Relaxed structures from a DFT study of a regular Si atom (as a self-trapping site) near the interface of SiO2 on Si3N4

They can include metastable forms and reference structures, such as a clean host or a free molecule. Learned potentials proposed many of the starting structures, and made any amorphous part.

A periodic cell (H22N162O150Si194, charge -2), relaxed in HSE06:
528
Lattice="11.3 11.3 0 -11.3 11.3 0 0.0291 0.0511 25.4063" pbc="T T T"
O -4.988 10.142 0.132
O 6.313 10.153 0.14
Si -4.426 8.622 0.246
Si 6.871 8.63 0.243
Si -8.074 9.728 0.302
Si 3.223 9.738 0.312
O -0.796 10.587 0.322
O 10.491 10.594 0.336
O -2.296 5.92 0.368
N 1.799 6.48 0.352
N -0.574 7.871 0.44
O -2.274 17.199 0.356
N 1.804 17.778 0.351
N -0.573 19.172 0.434
Si -1.665 2.26 0.711
Si -1.648 13.562 0.694
O 5.003 5.931 0.791
N -7.098 8.368 0.814
N 4.202 8.379 0.811
O 5.006 17.22 0.796
O -0.215 2.959 0.946
N 1.685 9.274 0.882
O -0.199 14.258 0.945
N 1.684 20.572 0.87
Si 1.154 2.034 1.071
N -7.509 11.147 1.07
N 3.789 11.152 1.09
Si 1.167 13.33 1.062
Si -5.165 16.109 1.085
Si 6.14 16.099 1.094
N -2.996 3.105 1.309
Si 3.488 3.84 1.323
Si -5.78 10.916 1.273
Si 5.52 10.918 1.287
N -2.98 14.408 1.285
Si 3.491 15.139 1.332
Si -1.285 6.621 1.421
Si -1.278 17.92 1.411
N -5.016 12.345 1.598
N 6.278 12.345 1.628
O 2.571 13.846 1.674
O -8.735 13.85 1.67
N -6.2 14.822 1.713
N 5.099 14.817 1.729
N -4.662 7.966 1.832
N 6.634 7.968 1.824
N -2.022 12.181 1.818
N 9.269 12.181 1.845
Si -0.667 11.135 1.882
Si 10.626 11.137 1.897
N -0.091 5.512 2.006
Si 1.529 6.141 1.975
N -0.081 16.818 2.003
Si 1.539 17.444 1.976
Si -3.512 12.908 2.063
Si 7.782 12.907 2.095
N 0.675 0.895 2.221
N 0.694 12.185 2.208
N 2.721 4.97 2.327
N 2.724 16.267 2.339
N -4.181 5.287 2.437
Si -6.256 8.424 2.38
Si 5.043 8.424 2.376
N -4.175 16.592 2.424
Si 1.316 9.199 2.581
Si 1.317 20.503 2.572
Si -5.769 13.461 2.705
Si 5.526 13.462 2.733
Si -3.257 3.901 2.825
N -6.085 10.067 2.787
N 5.218 10.063 2.799
Si -3.248 15.203 2.798
N -2.142 7.105 2.907
N -0.306 9.78 2.85
Si -7.537 11.031 2.869
Si 3.769 11.027 2.889
N -2.137 18.421 2.888
H -1.017 20.359 2.949
N -0.305 21.074 2.852
Si -3.897 6.926 2.964
H -1.017 9.066 2.96
Si -3.891 18.233 2.954
N 1.479 7.549 3.081
N 1.494 18.853 3.076
N -4.213 13.854 3.393
N 7.079 13.854 3.425
Si -0.311 4.616 3.462
H 3.633 6.897 3.479
N -8.91 10.201 3.491
N 2.399 10.187 3.512
Si -0.305 15.929 3.459
H 3.626 18.214 3.482
N -6.982 12.574 3.596
N 4.317 12.571 3.638
N 0.887 3.427 3.73
N -1.799 3.844 3.747
N -6.877 7.493 3.692
N 4.415 7.498 3.686
N 0.887 14.726 3.738
N -1.794 15.162 3.731
Si 0.713 1.698 3.844
Si 2.39 4.241 3.839
Si 0.724 12.992 3.828
Si 2.391 15.542 3.853
H -1.566 1.861 4.139
H -1.548 13.191 4.132
N -0.818 12.565 4.432
N -0.818 1.284 4.485
Si -1.639 6.695 4.544
Si -1.627 18.04 4.53
N -0.126 5.989 4.641
N -4.462 7.37 4.585
N 6.838 7.4 4.567
N -0.125 17.31 4.635
N 2.429 5.667 4.718
Si 1.355 6.914 4.731
N 2.427 16.97 4.728
Si 1.361 18.228 4.729
N -9.316 12.45 4.879
N 1.975 12.438 4.899
N 3.457 3.531 4.96
N 3.438 14.826 4.997
N -2.859 5.534 5.12
Si -9.392 10.727 5.096
Si 1.916 10.712 5.105
Si -7.753 13.168 5.079
Si 3.534 13.163 5.118
N -2.849 16.879 5.096
Si -6.046 7.208 5.171
Si 5.258 7.219 5.158
H -3.816 13.742 5.164
H 7.403 13.762 5.245
Si -2.257 4.004 5.478
Si -2.252 15.346 5.451
N 0.352 10.396 5.667
N 0.355 21.731 5.691
Si -0.992 11.584 5.764
Si 10.318 11.629 5.846
N -2.017 19.106 5.833
Si 3.334 4.986 5.944
Si -3.508 6.831 5.933
N -2.021 7.747 5.852
N -3.168 13.994 5.918
Si -3.494 18.179 5.911
N 4.888 5.677 5.992
N 8.063 14.008 5.987
Si 3.313 16.293 5.968
N 4.874 16.964 6.027
H -5.693 10.709 6.094
N 1.878 7.682 6.215
N -8.195 10.14 6.188
N 3.086 10.134 6.244
N -2.337 10.637 6.244
N 1.874 19.002 6.207
N 8.944 10.701 6.31
H -0.404 4.945 6.374
H 5.562 10.676 6.435
H -0.484 16.374 6.409
N -6.217 8.284 6.548
N 5.082 8.282 6.551
N -7.057 12.826 6.611
N -1.097 4.265 6.655
N 4.178 12.832 6.692
N -1.133 15.642 6.666
Si -7.928 8.541 6.798
Si 3.372 8.51 6.805
Si -6.899 11.107 6.822
Si -1.984 9.053 6.891
Si -1.964 20.401 6.913
Si 4.288 11.128 6.983
N -0.558 12.133 7.3
N -0.523 0.839 7.38
N 2.32 5.136 7.354
N -4.298 6.547 7.401
Si 0.363 10.622 7.378
N 2.28 16.468 7.368
Si -5.47 16.568 7.394
Si 5.796 16.563 7.447
N -4.277 17.866 7.376
Si 0.412 21.948 7.412
Si -3.799 13.767 7.497
N -5.185 14.851 7.537
Si 7.488 13.78 7.592
Si 1.863 6.752 7.738
N -3.584 9.144 7.722
N 7.719 9.16 7.748
Si -3.279 10.878 7.708
N 6.067 14.835 7.669
Si 1.838 18.099 7.74
Si 8.012 10.899 7.797
N -4.45 12.133 7.793
Si -4.966 8.138 7.856
Si 6.351 8.14 7.854
N -0.524 9.26 7.941
N 6.8 12.163 7.946
N -0.497 20.58 7.943
Si -6.563 13.845 8.014
N 1.63 11.496 8.148
Si 4.674 13.848 8.105
N 0.644 3.116 8.246
Si -0.995 3.731 8.246
N -9.621 11.497 8.19
Si -1.048 15.098 8.248
N 3.193 7.661 8.321
N 0.58 14.451 8.263
N 3.188 18.981 8.305
Si 0.529 12.786 8.406
Si 0.557 1.458 8.543
N -2.352 2.688 8.527
N -6.934 10.742 8.504
N -2.361 14.004 8.485
Si 2.018 4.004 8.616
Si 1.945 15.368 8.63
N 4.208 10.84 8.704
N 4.955 5.524 8.819
N 0.605 6.916 8.916
N -7.95 14.359 8.855
N 3.249 14.384 8.883
N 4.901 16.836 8.858
N 0.592 18.259 8.928
Si -5.591 11.644 9.129
N -2.415 11.158 9.168
N 8.889 11.153 9.24
Si 0.255 8.562 9.285
Si 5.657 11.67 9.251
Si 0.302 19.929 9.309
Si 4.331 6.978 9.431
Si -8.545 10.914 9.396
Si 2.589 10.953 9.44
Si 4.302 18.317 9.442
N -5.669 8.132 9.466
N 5.629 8.132 9.457
N -1.049 4.834 9.563
Si -1.895 12.754 9.572
N -6.013 13.191 9.562
H -6.019 16.221 9.564
N -1.084 16.163 9.586
H 5.267 16.278 9.619
Si 9.427 12.762 9.67
N 5.068 13.153 9.722
N 1.693 9.523 9.862
N 1.763 20.815 9.852
N -0.215 12.56 9.962
N -0.217 1.345 10.073
N 1.765 4.818 10.121
H -1.96 16.21 10.081
H -1.823 4.675 10.19
Si 0.287 5.689 10.176
N 1.681 16.139 10.154
Si 0.231 17.073 10.191
N -4.826 10.648 10.262
N 6.437 10.631 10.305
Si -7.552 13.485 10.363
Si 3.534 13.598 10.423
N -8.336 12.048 10.586
Si -3.252 11.169 10.656
Si 8.016 11.185 10.701
N 2.395 12.275 10.677
Si 5.837 9.125 10.844
Si -5.437 9.153 10.831
N -0.392 8.625 10.869
N -0.385 20.048 10.868
N 3.893 6.451 11.015
H -2.496 6.977 11.02
N -2.859 12.865 10.965
N 8.326 12.883 10.981
N 3.838 17.809 11.026
H -2.495 18.421 10.988
Si 2.976 4.944 11.315
Si 2.885 16.353 11.346
Si 0.637 12.131 11.363
Si 1.166 9.165 11.456
Si 1.161 20.668 11.462
N -7.521 14.736 11.648
Si 0.65 1.337 11.668
Si -1.318 7.471 11.743
N 3.602 14.794 11.71
Si -1.327 18.92 11.732
N -0.114 6.195 11.811
N -0.15 17.612 11.815
O -4.25 8.745 11.901
O 6.986 8.73 11.949
N 4.423 9.133 11.898
N -6.82 9.183 11.906
N -2.6 10.745 12.215
Si 3.754 7.581 12.297
Si -7.57 7.674 12.3
N 0.902 10.634 12.259
N -10.418 10.788 12.279
N 8.58 10.796 12.286
N 2.029 7.965 12.395
N 2.029 19.39 12.397
Si -2.226 12.452 12.474
Si 8.866 12.53 12.562
N -0.522 12.869 12.586
N -0.854 1.703 12.748
O 2.273 5.372 12.738
O 2.188 16.769 12.765
Si 1.165 6.54 12.909
Si 1.134 18.003 12.907
Si -3.875 9.933 12.982
Si 7.341 9.944 13.016
N -5.211 11.065 13.024
O -5.685 16.008 12.959
O 5.562 15.998 12.959
N 5.967 11.034 13.051
Si -6.784 14.802 13.241
N -1.692 8.107 13.29
Si 4.526 10.18 13.315
Si -6.721 10.278 13.292
Si 4.43 14.845 13.263
N -1.725 19.525 13.292
H -1.121 8.92 13.49
O 3.18 11.051 13.535
H -1.196 20.375 13.468
O -8.045 11.152 13.562
O 5.163 13.473 13.619
N 4.649 7.017 13.746
N -6.669 7.052 13.736
O -3.252 12.93 13.66
O 7.78 13.004 13.7
O -5.881 13.541 13.65
Si 1.621 10.69 13.797
Si -9.652 10.871 13.763
Si -5.332 5.953 13.904
O -3.874 6.726 13.867
Si -5.286 17.242 13.914
O -3.847 18.046 13.891
Si -4.783 12.435 13.955
Si 6.309 12.424 13.985
Si 0.019 1.987 14.135
Si 0.091 13.156 14.128
O 1.16 14.353 14.188
O 1.022 3.249 14.333
O 0.822 6.804 14.489
Si -2.902 7.906 14.482
O 0.794 18.267 14.485
Si -2.91 19.264 14.495
O 3.545 3.709 14.581
N -3.724 9.416 14.626
O 0.874 11.828 14.632
O -10.418 11.986 14.63
O 3.526 15.107 14.632
O 1.4 9.367 14.668
N 7.491 9.432 14.661
O 1.467 20.846 14.691
N 4.771 9.5 14.908
N -6.443 9.552 14.871
Si -6.811 7.936 15.214
Si 4.473 7.868 15.232
O -1.063 13.457 15.198
O -1.094 2.223 15.297
O -5.089 16.463 15.336
O 6.163 16.471 15.324
Si 2.192 3.328 15.436
Si 1.481 7.957 15.436
Si 2.194 14.599 15.42
Si 1.495 19.423 15.408
O -4.868 11.809 15.466
O 6.232 11.799 15.498
Si -5.009 10.173 15.604
Si 6.2 10.157 15.637
O 3.001 7.577 15.802
O 3.008 18.992 15.783
O -2.199 7.71 15.927
O -2.206 19.079 15.94
O 2.387 13.18 16.245
O -5.723 7.403 16.33
O 5.574 7.38 16.346
O -8.901 13.214 16.269
O 1.467 15.66 16.454
O 1.57 4.407 16.555
Si -5.013 5.983 16.706
Si -4.986 17.275 16.719
Si -1.08 13.287 16.794
O -0.838 17.11 16.841
Si -1.051 1.999 16.861
O -0.839 5.746 16.857
O 0.807 8.194 16.883
O 0.802 19.576 16.863
Si -2.032 6.765 17.222
O -5.138 9.955 17.227
O -2.562 12.828 17.165
O 8.758 12.848 17.231
Si -2.027 18.128 17.225
O 0.076 0.945 17.321
O -3.524 6.114 17.342
O 6.11 9.936 17.258
O 0.067 12.274 17.285
Si 0.217 4.665 17.447
Si -9.619 12.209 17.367
Si 1.671 12.187 17.364
Si 0.158 15.971 17.395
O -3.504 17.445 17.354
O -9.321 10.588 17.493
O 1.94 10.56 17.467
O -0.775 14.673 17.527
O -0.666 3.342 17.655
O 5.441 16.426 17.746
O -5.827 16.414 17.755
Si 1.207 9.226 18.08
Si 1.213 20.57 18.08
O -6.602 14.078 18.393
O 4.663 14.088 18.38
O -1.67 7.508 18.638
Si -5.463 10.754 18.6
Si 5.82 10.757 18.626
Si -3.33 13.073 18.551
Si 7.952 13.085 18.584
O -4.017 14.538 18.606
O 7.248 14.544 18.613
O -1.659 18.849 18.646
O -0.214 9.676 18.723
O -4.46 11.983 18.72
O 6.821 11.987 18.724
O 2.253 12.849 18.728
O -9.031 12.862 18.741
Si -5.492 15.2 18.743
Si 5.779 15.211 18.733
O -0.201 21.016 18.747
O -6.912 11.453 18.766
O 4.368 11.452 18.779
O 0.569 5.167 18.935
O 0.556 16.382 18.893
Si -7.472 12.93 19.133
Si 3.814 12.933 19.131
O 2.085 8.393 19.193
O 2.082 19.701 19.178
Si -1.334 8.829 19.53
Si -1.326 20.171 19.541
O -2.251 12.785 19.712
O -2.741 9.573 19.775
O 8.56 9.607 19.789
O 9.007 12.813 19.767
O -5.266 9.82 19.921
O 6.029 9.835 19.951
O 3.841 6.572 20.217
O -5.555 15.921 20.183
O 5.717 15.925 20.175
O 3.824 17.872 20.209
Si 0.733 4.989 20.522
Si 2.506 7.475 20.483
Si 0.721 16.269 20.488
Si 2.488 18.777 20.459
O 1.828 3.815 20.729
O -7.386 13.405 20.678
O 3.904 13.408 20.672
O 1.826 15.112 20.717
Si -3.937 9.832 20.849
Si 7.365 9.847 20.869
O 1.3 17.739 20.905
O 1.33 6.446 20.969
O -0.706 8.732 21.041
Si 4.839 5.611 21.081
Si 4.823 16.919 21.078
O -0.708 20.057 21.054
Si -2.336 12.274 21.242
O -0.649 4.555 21.315
Si 8.948 12.292 21.288
O -0.657 15.84 21.286
Si 3.124 3.241 21.504
O -3.641 11.312 21.495
O 7.65 11.319 21.538
Si 3.119 14.547 21.502
O -1.07 11.345 21.611
O 10.224 11.367 21.64
O 2.883 8.469 21.72
O 2.857 19.755 21.709
O 3.986 4.541 21.954
O -5.518 6.53 21.98
O 5.794 6.524 21.985
O -4.039 8.7 22.005
O 7.27 8.701 22.01
O -2.335 13.69 22.035
O 3.974 15.848 21.957
Si -0.47 9.938 22.129
O 8.955 13.707 22.084
Si -0.469 21.259 22.144
O -10.191 10.262 22.375
O 1.107 10.251 22.36
Si -1.258 3.554 22.479
Si -1.264 14.844 22.454
O -8.643 13.767 22.819
O 2.652 13.767 22.811
Si -4.495 7.395 22.875
Si 6.811 7.398 22.877
O -0.013 2.686 23.007
Si -9.12 9.201 22.961
Si 2.186 9.21 22.966
O -0.016 13.99 22.999
O -3.218 6.475 23.274
O -3.208 17.785 23.281
O -1.168 9.446 23.497
O -1.166 20.758 23.509
Si 1.408 2.946 23.69
O -1.96 4.337 23.713
Si 1.404 14.247 23.684
O -1.982 15.622 23.681
O 1.451 4.624 23.76
O 1.279 8.152 23.801
O 1.453 15.923 23.758
O 1.275 19.439 23.792
O 3.675 6.553 24.013
O 3.682 17.844 24.015
O -8.08 9.816 24.054
O 3.212 9.84 24.064
Si -2.967 5.368 24.447
N -5.184 7.78 24.396
N 6.113 7.791 24.391
Si -2.963 16.663 24.438
Si 2.54 5.511 24.588
Si 2.544 16.806 24.59
H -1.735 13.132 24.727
H 9.537 13.127 24.746
O 1.499 1.892 24.916
O 1.505 13.19 24.907
O -4.372 4.764 25.028
O -4.374 16.073 25.021
Si -6.589 7.163 25.143
Si 4.708 7.173 25.138
Si -1.336 9.266 25.09
Si -1.338 20.572 25.099
O 3.36 4.244 25.181
O 3.358 15.539 25.189
Si 1.081 7.998 25.393
O -2.854 8.884 25.353
O 8.444 8.882 25.355
Si 1.081 19.294 25.385
